Relaxed structures from a DFT study of O on Te's site in BiSbTe3 (P2/m)

They can include metastable forms and reference structures, such as a clean host or a free molecule. Learned potentials proposed many of the starting structures, and made any amorphous part.

A periodic cell (Bi20OSb20Te59), relaxed in r2SCAN+rVV10:
100
Lattice="10.0357 4.3389 -10.3972 -2.5098 13.0166 10.3928 12.5419 4.3389 10.384" pbc="T T T"
O 11.079 6.586 -7.775
Te 7.69 4.355 -6.711
Te 6.346 6.525 -3.75
Te 9.992 4.385 -3.684
Te 13.821 6.539 -3.726
Te 9.998 8.652 -3.674
Bi 5.029 4.356 -2.052
Sb 8.777 6.505 -1.979
Sb 16.28 6.516 -1.993
Bi 12.547 8.689 -1.983
Sb 8.758 10.837 -1.966
Te 3.763 2.178 -0.048
Te 7.503 4.335 0
Te 11.284 6.511 0.018
Te 7.508 8.65 0.031
Te 15.073 8.696 0.035
Te 11.278 10.88 0.044
Te 7.529 12.988 -0.002
Te 3.683 6.393 0.074
Te 11.188 15.325 0.125
Sb 21.715 10.885 1.947
Bi 9.921 17.478 1.948
Bi 2.309 4.127 1.98
Bi 10.004 4.334 2.029
Sb 6.231 6.456 2.007
Sb 13.825 6.519 2.002
Bi 2.469 8.625 2.042
Bi 17.623 8.707 2.05
Sb 6.275 10.826 1.994
Sb 13.827 10.861 2.008
Bi 17.613 13.016 2.039
Sb 6.273 15.192 2.026
Sb 13.79 15.219 2.03
Bi 10.009 8.666 2.054
Bi 10.006 13.037 2.06
Te 4.973 4.282 3.667
Te 1.161 6.426 3.744
Te 16.258 6.514 3.744
Te 5.05 8.649 3.683
Te 12.61 8.672 3.69
Te 5.077 13.003 3.688
Te 12.601 13.028 3.696
Te 20.215 12.998 3.671
Te 16.253 15.184 3.743
Te 8.705 15.251 3.738
Te 12.543 17.379 3.678
Te 8.683 6.487 3.753
Te 8.697 10.834 3.762
Te 16.275 10.859 3.753
Te 11.317 6.517 6.597
Te 3.815 10.849 6.644
Te 11.343 10.881 6.612
Te 3.828 15.195 6.634
Te 11.351 15.215 6.64
Te 7.404 4.381 6.71
Te 3.797 6.55 6.695
Te -0.062 8.653 6.731
Te 7.405 8.693 6.702
Te 14.983 8.704 6.671
Te 7.454 13.046 6.703
Te 15.002 13.053 6.697
Te 18.858 15.165 6.679
Te 14.973 17.382 6.709
Bi 9.992 4.347 8.329
Sb 13.76 6.517 8.339
Bi 9.995 8.694 8.305
Bi 2.515 13.021 8.339
Bi 2.525 8.673 8.387
Sb -1.289 10.838 8.391
Sb 6.247 10.88 8.413
Sb 13.781 10.879 8.359
Bi 10.045 13.032 8.356
Bi 17.562 13 8.392
Sb 6.258 15.199 8.396
Sb 13.772 15.193 8.406
Bi 10.042 17.365 8.381
Bi 17.555 17.352 8.385
Sb 6.277 6.536 8.478
Te 12.498 8.733 10.296
Te 8.814 6.523 10.372
Te 5.023 8.712 10.424
Te 8.767 10.856 10.375
Te 5.001 13.033 10.378
Te 12.535 13.02 10.37
Te 8.768 15.19 10.389
Te 16.291 15.154 10.407
Te 12.545 17.363 10.399
Te 16.287 19.532 10.384
Sb 11.284 10.856 12.411
Bi 7.496 13.019 12.409
Sb 3.744 15.188 12.406
Sb 11.298 15.189 12.381
Bi 15.033 17.35 12.428
Te 10.08 13.013 14.071
Te 6.18 15.174 14.143
Te 13.719 15.167 14.137
Te 10.088 17.344 14.07
Te 8.822 15.171 17.034
Te 12.459 17.35 17.073
Te 10.005 17.325 20.71

A periodic cell (Bi10OSb10Te29), relaxed in r2SCAN+rVV10:
50
Lattice="-7.5259 8.6777 0.0044 5.0161 4.3389 10.3884 2.5098 8.6777 -10.3928" pbc="T T T"
Te -5.016 17.342 -10.375
Sb 1.215 10.872 -8.497
Bi -2.539 13.148 -8.26
Te 0.117 8.712 -6.68
Te 0.113 13.018 -6.681
Te -3.824 15.331 -6.572
Te -1.176 6.5 -3.768
Te 2.459 8.734 -3.665
Te -1.183 10.85 -3.739
Te -5.089 13.023 -3.687
Te 2.451 12.983 -3.708
Te -1.196 15.238 -3.743
Te -1.256 19.503 -3.689
Sb 1.206 15.165 -2.059
Sb 1.24 6.506 -1.988
Bi -2.488 8.648 -2.02
Sb -6.292 10.837 -2.003
Sb 1.247 10.83 -1.953
Bi -2.49 13.018 -2.028
Bi 5.023 12.992 -2.002
Bi -2.537 17.348 -1.894
Te -3.699 10.858 -0.056
Te -0.012 4.373 -0.03
Te 0.022 8.662 0
Te 0.04 13.058 0.017
Te -3.805 6.594 0.052
Te 3.753 10.838 0.062
Te -3.777 15.105 0.086
Te 3.866 15.244 0.15
Te 0.034 17.332 0.056
Sb -1.248 6.553 2.05
Sb -1.217 10.869 2.035
Sb -1.262 15.17 2.024
Bi 2.375 4.048 2.094
Bi 2.495 8.609 2.067
Bi -5.143 9.013 2.094
Sb 6.284 10.865 2.053
Bi 2.468 13.036 2.121
O 1.515 2.19 2.82
Te 5.1 8.647 3.723
Te -2.426 8.734 3.703
Te -2.459 12.941 3.714
Te 1.197 6.419 3.792
Te 1.231 10.829 3.798
Te 1.207 15.217 3.808
Te 3.783 6.504 6.656
Te -0.083 8.709 6.699
Te -0.092 13.016 6.708
Bi 2.502 8.705 8.383
Sb -1.265 10.839 8.426

A periodic cell (Bi10OSb10Te29), relaxed in HSE06 with forces of up to 0.28 eV/Å left:
50
Lattice="-7.5259 8.6777 0.0044 5.0161 4.3389 10.3884 2.5098 8.6777 -10.3928" pbc="T T T"
Sb 1.674 10.883 -8.451
Bi -2.447 13.061 -8.304
Te 0.206 8.679 -6.728
Te 0.183 13.041 -6.702
Te -3.799 15.239 -6.653
Te -1.198 6.511 -3.745
Te -1.186 10.837 -3.715
Te -5.091 13.018 -3.664
Te 2.416 13.002 -3.678
Te -1.199 15.19 -3.698
Te -1.237 19.468 -3.653
Te 2.45 8.708 -3.631
Sb 1.244 6.508 -2.006
Bi -2.474 8.653 -2.028
Sb 1.261 10.811 -1.961
Sb -6.283 10.852 -1.997
Bi -2.466 13.016 -2.027
Bi 4.93 12.991 -2.007
Bi -2.468 17.326 -1.968
Sb 1.264 15.168 -1.907
Te -0.034 4.406 -0.074
Te 0.017 8.671 -0.029
Te -3.75 10.844 -0.024
Te 3.761 10.834 0.035
Te 0.036 13.035 0.027
Te 3.772 15.218 -0.003
Te 0.026 17.28 0.043
Te -0.028 21.646 -0.031
Te 3.689 6.351 0.138
Te -3.87 6.672 0.132
Bi 2.377 4.193 1.958
Bi 2.489 8.662 2.046
Bi -5.187 8.866 1.951
Sb -1.219 15.178 2.028
Sb -1.263 6.574 2.087
Sb 6.295 10.848 2.077
Sb -1.229 10.867 2.06
Bi 2.576 13.061 2.051
O 1.078 2.189 2.561
Te 1.201 6.468 3.736
Te 5.098 8.647 3.692
Te -2.46 8.715 3.663
Te 1.227 10.861 3.741
Te -2.488 12.947 3.664
Te 1.241 15.194 3.758
Te 3.767 6.506 6.671
Te -0.106 8.688 6.722
Te -0.121 12.997 6.742
Bi 2.482 8.645 8.314
Sb -1.245 10.819 8.415

A periodic cell (Bi10OSb10Te29, charge -2), relaxed in HSE06 with forces of up to 0.30 eV/Å left:
50
Lattice="-7.5259 8.6777 0.0044 5.0161 4.3389 10.3884 2.5098 8.6777 -10.3928" pbc="T T T"
Sb 1.522 10.85 -8.478
Bi -2.438 13.078 -8.323
Te 0.192 8.686 -6.755
Te 0.187 13.009 -6.741
Te -3.791 15.268 -6.669
Te -1.221 6.509 -3.702
Te -1.17 10.852 -3.706
Te 2.464 12.974 -3.693
Te -1.242 15.181 -3.687
Te 2.465 8.706 -3.631
Te -5.096 13.036 -3.637
Te -1.167 19.48 -3.639
Sb 1.234 6.502 -2.009
Bi -2.523 8.666 -1.997
Sb -6.311 10.849 -1.99
Sb 1.285 10.819 -1.999
Bi -2.461 13.018 -1.998
Bi 5.011 12.986 -2.023
Sb 1.306 15.179 -1.922
Bi -2.512 17.262 -1.883
Te 0.021 4.373 -0.067
Te 0.023 8.68 -0.011
Te -3.768 10.842 0.009
Te 3.787 10.847 0.028
Te 0.018 13.027 0.029
Te 3.719 15.183 -0.034
Te 0.063 17.329 -0.005
Te -3.791 6.594 0.065
Te -3.769 15.105 0.094
Sb -1.251 6.537 1.997
Bi 2.49 8.643 2.019
Sb -1.265 10.861 2.005
Sb 6.314 10.859 2.015
Sb -1.233 15.19 1.974
Bi 2.361 4.101 2.123
Bi -5.224 9.02 2.106
Bi 2.537 13.044 2.052
O 0.915 2.177 2.631
Te -2.461 8.685 3.606
Te -2.476 12.982 3.615
Te 1.208 6.434 3.724
Te 5.116 8.66 3.654
Te 1.211 10.847 3.72
Te 1.247 15.212 3.73
Te 3.795 6.534 6.698
Te -0.086 8.65 6.746
Te -0.07 13.035 6.733
Sb -1.274 10.807 8.434
Bi 2.469 8.717 8.458
Te -2.483 12.956 10.359

A periodic cell (Bi10OSb10Te29, charge +2), relaxed in HSE06 with forces of up to 0.18 eV/Å left:
50
Lattice="-7.5259 8.6777 0.0044 5.0161 4.3389 10.3884 2.5098 8.6777 -10.3928" pbc="T T T"
Sb 1.215 10.581 -8.531
Bi -2.527 13.044 -8.168
O 1.086 11.992 -7.189
Te 0.088 8.537 -6.762
Te -3.819 15.229 -6.653
Te -0.005 13.35 -6.272
Te -1.142 6.464 -3.769
Te -1.157 10.788 -3.752
Te 2.482 12.945 -3.754
Te -1.156 15.209 -3.775
Te 2.509 8.713 -3.642
Te -5.048 12.983 -3.644
Sb 1.278 15.131 -2.213
Sb 1.227 6.377 -1.981
Bi -2.439 8.635 -2.037
Sb 1.299 10.767 -2.029
Bi -2.425 12.933 -2.047
Bi 5.065 12.977 -2.037
Bi -2.453 17.445 -1.982
Sb -6.228 10.815 -1.943
Te 0.057 4.327 -0.099
Te 0.036 8.629 0.032
Te -3.704 10.829 -0.033
Te 3.813 10.83 -0.016
Te 0.061 13.033 0.014
Te 0.084 17.271 0.045
Te -3.749 6.518 0.13
Te -3.737 15.108 0.092
Te 3.955 15.205 0.169
Bi -4.908 8.524 1.848
Bi 2.64 4.496 1.906
Sb 6.305 10.743 1.94
Sb -1.166 10.897 1.94
Sb -1.146 15.185 1.991
Bi 2.533 8.719 2.066
Bi 2.466 12.996 2.097
Sb -1.163 6.62 2.213
Te -2.392 12.977 3.645
Te 5.162 8.649 3.663
Te -2.383 8.737 3.672
Te 1.327 6.52 3.794
Te 1.216 10.825 3.771
Te 1.222 15.145 3.823
Te 3.887 6.446 6.612
Te 0.005 8.593 6.617
Te -3.677 10.814 6.691
Te -0.059 12.951 6.729
Bi 2.642 8.566 8.228
Sb -1.208 10.791 8.378
Te -2.399 12.83 10.235

A periodic cell (Bi10OSb10Te29), relaxed in DD-RSH-CAM with forces of up to 0.28 eV/Å left:
50
Lattice="-7.5259 8.6777 0.0044 5.0161 4.3389 10.3884 2.5098 8.6777 -10.3928" pbc="T T T"
Sb 1.675 10.882 -8.442
Bi -2.445 13.059 -8.293
Te 0.218 8.691 -6.705
Te 0.194 13.024 -6.68
Te -3.791 15.245 -6.623
Te -1.201 6.513 -3.777
Te 2.449 8.713 -3.657
Te -1.191 10.838 -3.743
Te -5.095 13.022 -3.688
Te 2.415 13.002 -3.705
Te -1.201 15.191 -3.73
Te -1.239 19.47 -3.678
Sb 1.243 6.51 -2.012
Bi -2.481 8.652 -2.041
Sb 1.26 10.816 -1.969
Sb -6.286 10.853 -2.001
Bi -2.47 13.017 -2.038
Bi 4.936 12.993 -2.018
Bi -2.475 17.322 -1.978
Sb 1.267 15.169 -1.918
Te -0.034 4.408 -0.077
Te 0.015 8.671 -0.025
Te -3.748 10.845 -0.025
Te 3.764 10.833 0.038
Te 0.036 13.032 0.03
Te 3.774 15.222 -0.002
Te 0.026 17.283 0.046
Te -0.026 21.645 -0.034
Te 3.689 6.347 0.144
Te -3.87 6.676 0.138
Bi 2.369 4.175 1.984
Bi -5.191 8.884 1.979
Sb -1.221 15.175 2.035
Sb -1.261 6.569 2.087
Bi 2.493 8.66 2.058
Sb 6.3 10.848 2.079
Sb -1.229 10.864 2.059
Bi 2.58 13.063 2.065
O 1.073 2.189 2.557
Te 5.103 8.647 3.717
Te -2.463 8.712 3.685
Te -2.492 12.943 3.688
Te 1.207 6.461 3.769
Te 1.232 10.859 3.77
Te 1.244 15.193 3.789
Te 3.764 6.504 6.64
Te -0.11 8.687 6.695
Te -0.124 12.999 6.716
Bi 2.48 8.65 8.303
Sb -1.247 10.822 8.413

A periodic cell (Bi10OSb10Te29, charge -2), relaxed in DD-RSH-CAM with forces of up to 0.31 eV/Å left:
50
Lattice="-7.5259 8.6777 0.0044 5.0161 4.3389 10.3884 2.5098 8.6777 -10.3928" pbc="T T T"
Sb 1.533 10.85 -8.468
Bi -2.435 13.077 -8.312
Te 0.204 8.694 -6.732
Te 0.194 12.999 -6.716
Te -3.784 15.271 -6.636
Te -1.229 6.51 -3.733
Te 2.468 8.71 -3.655
Te -1.176 10.853 -3.738
Te -5.098 13.04 -3.663
Te 2.465 12.976 -3.722
Te -1.241 15.182 -3.718
Sb 1.235 6.508 -2.016
Bi -2.524 8.665 -2.011
Sb 1.287 10.823 -2.006
Sb -6.31 10.852 -1.995
Bi -2.465 13.016 -2.009
Bi 5.011 12.99 -2.033
Sb 1.307 15.178 -1.93
Bi -2.512 17.262 -1.895
Te 0.023 4.377 -0.067
Te 0.022 8.681 -0.011
Te -3.771 10.844 0.008
Te 3.788 10.846 0.03
Te 0.018 13.024 0.031
Te 3.724 15.183 -0.031
Te 0.062 17.327 0
Te -3.796 6.6 0.068
Te -3.775 15.094 0.101
Sb -1.252 6.534 2.001
Bi 2.494 8.641 2.033
Sb -1.265 10.858 2.007
Sb 6.318 10.855 2.019
Sb -1.233 15.185 1.979
Bi 2.35 4.092 2.141
Bi -5.232 9.026 2.128
Bi 2.544 13.047 2.066
O 0.92 2.177 2.619
Te -2.465 8.682 3.63
Te -2.481 12.975 3.64
Te 5.119 8.658 3.68
Te 1.215 10.845 3.749
Te 1.212 6.433 3.761
Te 1.25 15.211 3.76
Te 3.786 6.536 6.667
Te -0.089 8.654 6.721
Te -3.68 10.798 6.731
Te -0.076 13.037 6.707
Bi 2.465 8.719 8.447
Sb -1.27 10.811 8.428
Te -2.481 12.959 10.361

A periodic cell (Bi10OSb10Te29, charge +2), relaxed in DD-RSH-CAM with forces of up to 0.16 eV/Å left:
50
Lattice="-7.5259 8.6777 0.0044 5.0161 4.3389 10.3884 2.5098 8.6777 -10.3928" pbc="T T T"
Sb 1.227 10.582 -8.53
Bi -2.51 13.041 -8.153
O 1.1 11.979 -7.177
Te 0.101 8.544 -6.74
Te -3.813 15.235 -6.626
Te 0.019 13.322 -6.259
Te -1.145 6.468 -3.799
Te -1.165 10.791 -3.782
Te 2.48 12.948 -3.784
Te -1.166 15.214 -3.812
Te 2.503 8.712 -3.667
Te -5.053 12.988 -3.663
Sb 1.273 15.133 -2.217
Bi -2.427 12.942 -2.06
Sb 1.23 6.391 -1.989
Bi -2.441 8.632 -2.048
Sb 1.295 10.772 -2.037
Bi 5.062 12.98 -2.047
Bi -2.455 17.434 -1.987
Sb -6.233 10.818 -1.947
Te 0.05 4.328 -0.095
Te 0.038 8.632 0.029
Te -3.702 10.829 -0.034
Te 3.811 10.832 -0.015
Te 0.068 13.036 0.011
Te 0.084 17.271 0.041
Te -3.749 6.519 0.136
Te -3.737 15.11 0.094
Te 3.946 15.21 0.17
Bi 2.634 4.481 1.918
Bi -4.915 8.54 1.866
Sb 6.309 10.745 1.945
Sb -1.164 10.888 1.947
Sb -1.146 15.181 1.998
Bi 2.535 8.713 2.077
Bi 2.472 12.996 2.112
Sb -1.168 6.607 2.22
Te 5.168 8.646 3.685
Te -2.386 8.737 3.695
Te -2.397 12.968 3.665
Te 1.332 6.508 3.825
Te 1.221 10.82 3.803
Te 1.227 15.144 3.855
Te 3.884 6.448 6.585
Te 0 8.606 6.595
Te -3.681 10.813 6.672
Te -0.065 12.956 6.707
Bi 2.638 8.573 8.221
Sb -1.206 10.787 8.373
Te -2.407 12.835 10.24
